Computed values

* MnCoGe4 (Aea2): DFT-r2SCAN E$_{form}$ 0.03 eV per atom
* Pb$_{5}$V$_{2}$O$_{10}$ (P1): DFT-PBE E$_{form}$ -1.68 eV per atom
* TmMgAg$_{4}$ (F$\bar{4}$3m): DFT-r2SCAN E$_{form}$ -0.19 eV per atom
* HgGa$_{2}$O$_{2}$Se$_{2}$ (P2$_{1}$): DFT-r2SCAN E$_{form}$ -1.16 eV per atom
* Sr2CoTaO6 (Fm-3m, cubic): DFT-r2SCAN E$_{form}$ -2.83 eV per atom
* (Se8)(SI2)2 (P1): r2SCAN+rVV10 E$_{form}$ 0.10 eV per atom
* K3Cr4F12 (Im-3m): DFT-r2SCAN E$_{form}$ -2.94 eV per atom
* Eu$_{3}$V$_{2}$O$_{7}$ (I4/mmm): DFT-r2SCAN E$_{form}$ -3.11 eV per atom